Computed values

compound	space group	case	theory	remark	result
Ir2BiO6	P-31m	(11-20) surface, 7.9 Å film	HISS	not the ground state; doubtful	work function φ 6.10 eV
WTiSiC3	P3m1	(11-20) surface, 4.7 Å film	HSE06	-	calculated VBM–CBM gap 0.28 eV
AlBSb2	I-42d	-	HSEsol	-	calculated VBM–CBM gap 0.60 eV
Au-Al compound AuAl	No. 162	Al-site Tl, on 1 of 18 sublattice sites	MACE-MPA-0 (machine-learned potential)	-	substitution energy E_sub 1.14 eV
PuO2	Fm-3m	neutral O vacancy, 24-atom cell	HSE06	doubtful: the cells may be in different spin or electronic states, so their differences needn't come from the stated change	electronic DOS in a window of about ±0.4 eV centered on the Fermi energy 0.327 states/eV per atom
Sr2PtAuN (strontium platinum gold nitride)	No. 123	neutral native Au interstitial, 30 atoms per supercell, pure elements as reference	r²SCAN	-	formation energy 1.10 eV
Rh-Co-Pt compound RhCo3Pt	No. 160	(11-20) slab, t_film = 5.2 Å	r²SCAN	-	average nearest-neighbor distance ⟨d_NN⟩ 2.392 Å; extent of the slab's atomic coordinates along the surface normal 4.128 Å; min. internuclear distance 2.271 Å
WNi3	P63/mmc	-	GGA-PBEsol	without LO-TO splitting	ω_max(Γ) 272 cm^-1
LaHCl2	No. 160	neutral La monovacancy, supercell of 28 atoms	N12	-	calculated HOMO-LUMO gap 1.158 eV
L12 GaFe3	No. 221	Ga-site Nb, on 1 of 8 sublattice sites	MS-PBEl	-	electronic DOS in a window of about ±0.4 eV centered on the Fermi energy 0.561 states/eV per atom; near-E_F spin polarization -46.18 %; net spin magnetisation per cell 54.8 Bohr magnetons; max. atomic spin moment m_s 2.384 Bohr magnetons
Mg4PdAu2	R-3m	(0001) surface, 14.6 Å film	HSEsol	doubtful: it includes the strain energy of another functional's geometry	specific surface energy 0.88 J/m^2
BaAgSi (barium silver silicide)	No. 194	-	r²SCAN	-	heat of formation -0.33 eV atom⁻¹
Sn5GeSe6	No. 12	-	HSE12s	-	calculated VBM–CBM gap 0.00 eV
Sc2Hf3N4 (scandium hafnium nitride)	No. 164	(10-11) slab, t_film = 10.8 Å	r²SCAN	-	average nearest-neighbor distance ⟨d_NN⟩ 2.163 Å; extent of the slab's atomic coordinates along the surface normal 10.28 Å; min. internuclear distance 1.994 Å
Pb4SO7	No. 146	-	GGA-PBEsol	doubtful: the average over energy may be far from the value at the Fermi level itself, and can even change the other way	electronic DOS in a window of about ±0.4 eV centered on the Fermi energy 0.462 states/eV per atom
Sc-Hf-Ru-Co compound ScHfRuCo	No. 99	-	PBEsol+DMFT	-	largest long-lived d-shell local moment in the paramagnetic state 0.237 Bohr magnetons; largest unscreened (instantaneous) d-shell local moment 1.452 Bohr magnetons